Crystal & Case & Method & Remark & Result \\
\hline
Si(111):H with one H per top Si & etch step (*Si)GeI3 + HCl(g) → *SiH + GeI3Cl(g) (HCl breaking the last Ge-Si back bond), 1.15 nm² cell & RPBE//r2SCAN+rVV10 & not checked against measurements & energy of adsorption before the reaction step (negative if bound) 0.05 eV; energy change of reaction, separated reactants to products after desorption -0.64 eV; final-state energy before desorption, relative to the separated reactants -0.50 eV; desorption energy of the gaseous reaction product -0.14 eV \\
α-cristobalite SiO$_{2}$(101) with a single-silanol density of 4.9 nm⁻² & reaction O-H* + GeCl4 → O-GeCl3* + HCl (first ligand exchange), 1.63 nm² cell & r2SCAN+rVV10 & not checked against measurements & energy change on reactant adsorption (adsorbed minus separated) -0.45 eV; final-state energy with the by-product desorbed, referenced to the isolated reactants 0.03 eV; reaction energy ΔE from non-interacting reactants to adsorbed products, desorption not included -0.39 eV; ΔE for desorption of the volatile product 0.43 eV \\
hydrogen-passivated silicon (110) surface outside the reaction site & reaction SiH4(g) → SiH3* + H* (dissociative adsorption; SiH3 goes to the Ge atom and H to the Si atom) at two bonded surface atoms (bare Si and bare Ge), 1.25 nm² cell & rev-vdW-DF2//r2SCAN+rVV10 & not checked against measurements & energy of adsorption before reaction, with negative values for bound states -0.32 eV; ΔE$_{rxn}$ from the separated reactants to the product -1.77 eV \\
β-Si3N4(0001) with 6.0 NH2 and 6.0 NH per nm² & reaction N-H* + ZnEt2 → N-ZnEt* + C2H6 (first ligand exchange), 1.50 nm² cell & RPBE//r2SCAN+rVV10 & not checked against measurements & energy of adsorption before reaction, with negative values for bound states 0.39 eV; energy change on going from the separated reactants to the separated products -0.46 eV; best-site reaction energy including product desorption, from separated reactants to separated products (best of the sites found) -0.30 eV; product-complex energy relative to the separated reactants (products adsorbed, not yet desorbed) -0.27 eV; energy cost of desorbing the gaseous product from the surface -0.19 eV \\
bare Si(001)-2×1 surface with one C atom occupying the closest equivalent top-layer position that has no bond to the site & reaction AsH3(g) → AsH2* + H* (dissociative adsorption) at the two atoms of one dimer (bare Si and bare Si), 2.36 nm² cell & r2SCAN+rVV10 & not checked against measurements & energy of adsorption before reaction, with negative values for bound states -0.98 eV; ΔE$_{rxn}$ from the separated reactants to the product -2.54 eV \\
adsorbate-free c(4×4)β GaAs(001) & reaction Al(CH3)3(g) → Al(CH3)2* + CH3* (dissociative adsorption) at the two atoms of one dimer (bare As and bare As), the dimer is the middle one of its block, 1.28 nm² cell & rev-vdW-DF2//r2SCAN+rVV10 & not checked against measurements & energy of adsorption before reaction, with negative values for bound states -0.57 eV; ΔE$_{rxn}$ from the separated reactants to the product -0.84 eV \\
H-terminated GaN(0001) apart from the reaction site & reaction GaH(g) + NH2* → NH(GaH2)* (insertion in a surface bond) at a surface Ga atom, H on three top atoms in four, a neighbouring Ga bears H, 1.05 nm² cell & ωB97M-V//r2SCAN+rVV10 & not checked against measurements; the surface rearranged as it relaxed & energy of adsorption before reaction, with negative values for bound states -2.84 eV; ΔE$_{rxn}$ from the separated reactants to the product -1.90 eV \\